Computed values

DFT (PBEsol) gives CaSr₅O₆ [C2/m] a ΔHf of -2.83 eV atom⁻¹.